the aqueous cleavage of the Si-N bond of SiH(NH2)2-NHSiH3 (a cluster model of hydrogen-rich nitride or polysilazane) by acid hydrolysis with H3O⁺, 3 further explicit waters, etchant at 1 mol/L, associative path; ωB97M-V/SMD//B3LYP-D4 (remark: this method missed its lab check); ΔG(separated reactants → reactant complex) at 25 °C -12.5 kJ mol⁻¹; ΔG of TS1 for Si-O bond formation at 25 °C with respect to the separate reactants -1.7 kJ mol⁻¹; free-energy difference at 25 °C (first intermediate, an adduct, minus separated reactants) -24.0 kJ mol⁻¹; G(INT2, adduct) − G(separated reactants) at 25 °C 4.7 kJ mol⁻¹; ΔG(separated reactants → adduct IM3) at 25 °C -69.8 kJ mol⁻¹; Gibbs free energy of TS4 (Si–O bond formation) relative to the separated reactants at 25 °C -31.1 kJ mol⁻¹
interstitial Cl in amorphous InGaZnO4 (cooled at 3 K/ps), at a site where it rests at charge -1 as a chloride ion, with Cl bonded to Zn at 2.56 Å, In at 2.62 Å, In at 3.00 Å, Fermi level at the conduction band minimum, against ½Cl2; HSE06 hybrid DFT (remark: a learned potential made the glass; not checked against measurements; one site in one model); defect formation energy, q = -1 -0.48 eV
HfSi in Pnma, complex of one Si atom on an Hf site and one Hf vacancy; RPBE + transition-state theory with r2SCAN vibrations (remark: the same calculation in r2SCAN missed its lab check on diffusion in compounds; a lower path may exist); log10 of the defect diffusion coefficient along the c axis in cm²/s at 300 °C -27.0
polar Pca2₁ ZrO2 containing In on 6.25% of cation sites together with compensating O-site vacancies on 1.56% of O sites, (111)-oriented film at 0% biaxial strain, single Zr30In2O63 special quasirandom structure; r2SCAN+rVV10 (remark: not checked against measurements); average low-frequency dielectric constant at constant strain 24.6; out-of-plane static dielectric constant at fixed strain 24.4; average ion-clamped dielectric constant ε∞ 5.00; static dielectric constant along the long a axis at fixed strain 20.9; clamped static relative permittivity along b 25.8; static dielectric constant along the polar c axis at fixed strain 27.3